DFT results

Within rev-vdW-DF2 with HSE06 band edges, a P atom occupying a Se lattice site (PSe) in Ge4Se3S (space group P-1) (ordered alloy, 2i site 3-fold coordinated by Ge, average bond length 2.56 Å, elemental reservoirs) (remark: not checked against measurements) is found to have a defect formation energy E^f for a mid-gap Fermi level of 0.84 eV and a most stable charge state with the Fermi level at midgap of -1 e.

the reaction Ta((CH3)3CN)(HN(CH3)2)N* → Ta((CH3)3CN)N* + HN(CH3)2* on N-terminated ε-TaN(10-11) was studied in harmonic transition-state theory on rev-vdW-DF2 (remark: this method missed its lab check on barriers; the barrier may be far too high, as the path may not begin at the reactant's lowest pose; the saddle is mainly another motion than the bond's breaking), where its log10(k_f/s⁻¹) at 200 °C equals 1.2, its log10(k_f/s⁻¹) at 300 °C equals 3.3, its log10(k_f/s⁻¹) at 400 °C equals 4.8 and its 300 °C reverse rate constant per site at unit coverages, log10(k/s⁻¹) equals 2.2.

Within r2SCAN+rVV10//rev-vdW-DF2, CH3CH2I(a) → C2H5(a) + I(a) on the Mo(110) surface with a preadsorbed oxygen density of 10.7 atoms/nm² (slab cell with a surface area of 1.12 nm²) (remark: not checked against measurements; the layer has a lower arrangement that the search missed) is found to have a reaction energy with each species adsorbed separately of -1.59 eV.

Within PBE0-D3(BJ) on r2SCAN+rVV10 geometries, the reaction Si-O + CH3OH → Si-OCH3 + H-O of one molecule with one Si-O bond in organosilica glass (SiCOH) with equimolar CH3 and Si (model composition Si22C22O33H66) (one bond chosen as representative, 1.63 Å long, coordination 3 O + 1 C at the attacked Si and 2 Si at the leaving O, angle at that O 148°) (remark: the same calculation in r2SCAN+rVV10 missed its lab check on reaction energies; the glass is a bond-switching model) is found to have a ΔE_r with respect to the isolated gas molecule and the empty glass host (exothermic if < 0) of 0.17 eV.

A Ga atom (bonded to 5 O; 3.87 Å from the defect) at interstitial H (charge -1; as a hydroxyl; nearest metals Ga at 2.6 Å, Ga at 2.6 Å, Ga at 2.7 Å, Ga at 2.8 Å and Ga at 3.0 Å) in amorphous In-Ga oxide (In:Ga = 1:5) was studied in r2SCAN (remark: such values missed their lab check; a learned potential made the glass; metals trap two of the electrons, and in HSE06 such forms are almost never as stable as charge +1; includes a lasting rearrangement of the glass), where its ⁷¹Ga C_Q equals 28.5 MHz and its quadrupolar asymmetry parameter η_Q equals 0.55.

Within PBE0-D3(BJ)/SMD//B3LYP-D4, aqueous-phase scission of the indium–phosphorus bond in In(OH)2(H2O)-PH2 (a molecular model for InP) by HBr (3 extra explicit H2O, [preassociated etchant] = 1 M, via initial coordination of the entering group to the metal) (remark: this method missed its lab check; includes the metal's uptake of water; the metal may hold too few waters) is found to have a ΔG of the first intermediate (bond unbroken, new non-aqua ligand on the metal) vs. separated reactants at 25 °C of -71.9 kJ mol⁻¹, a TS2 free energy vs. free reactants (3 H transfers, 25 °C) of 4.7 kJ mol⁻¹ and a second-intermediate free energy referenced to the free reactants (bond not yet broken, entering group other than water bonded to the metal, 25 °C) of -30.5 kJ mol⁻¹.

The reaction Si-O + CH3OH → Si-OCH3 + H-O of one molecule with one Si-O bond in Si2N2O in the amorphous state (on average for 3 bonds taken as representative) was studied in rev-vdW-DF2 on r2SCAN+rVV10 geometries (remark: the same calculation in r2SCAN+rVV10 missed its lab check on reaction energies; a learned potential made the glass; at some sites the attacked bond doesn't fully break), where its ΔE_r with respect to the isolated gas molecule and the empty glass host (exothermic if < 0) equals 2.34 eV.

A PKA on the B sublattice of BN (space group F-43m) (individual trajectory, 184-atom cell, T = 0 K, struck atom bound to 4 N atoms and given 61.6 eV of kinetic energy, directed about 3° from [-1-1-1] and 68° from the direction of a bonding partner, N atom 4.7 Å forward along the recoil axis at a lateral offset of 0.2 Å) was studied in HSE06 on r2SCAN geometries (remark: not checked against measurements), where its excess energy of the relaxed damaged cell over the undamaged cell equals 14.43 eV.

Within ωB97X-D3(BJ), the reactant complex of the gas-phase ligand exchange SiF3CH3 + Al(CH3)3 → SiF2(CH3)2 + Al(CH3)2F (singlet) is found to have a ΔS(298 K, 1 bar) relative to separated reactants of -142.4 J/(mol K) and a sum of Hirshfeld charges on the atoms of the first reactant of 0.18 e.

Re on In's site in ZnInGaO4 (space group R3m) (ordered model, charge +1, 3 unpaired electrons, no free-carrier scattering, 1e20 defects/cm³, averaged over directions) was studied in PBEsol (partly with r2SCAN force constants) + T-matrix and Boltzmann transport (remark: the same calculation in r2SCAN missed its lab check on dopants that give free carriers; the defect's scattering is probably a little low; leaves out scattering by the defect's spin or reorientation; the real, disordered material conducts heat much less well), where its κ_lat at room temperature with the defect modeled as a pure force-constant perturbation equals 21.3 W/(m·K).

Within RPBE//rev-vdW-DF2, the reaction HI* → H* + I* on Al/Rh-terminated RhAl(110) precovered with 7.9 P per nm² (1.01 nm² cell) (remark: the surface itself rearranges; the layer rearranges into a lower form than its reference; the layer has a lower arrangement that the search missed; the search may have missed a lower arrangement of the layer; the products may have a lower form, or attract; no saddle, as the path falls straight to the products; a reactant or product has no intact minimum) is found to have a height of the proposed path's energy maximum above the individually adsorbed products of 0.38 eV.

A C atom (bonded to 3 H and O) of intact adsorbed MeOH on bare Si(111), with adatoms and rest atoms (2×2) (θ = 0.65 nm⁻²) was studied in r2SCAN ΔSCF on r2SCAN+rVV10 geometries (remark: the real surface's full reconstruction is left out; less sure, as electrons probably drifted into a level that the hole pulls down), where its binding energy E_b of the carbon 1s level with respect to the vacuum level of the surface without adsorbates (calibrated to one measured line) equals 292.56 eV.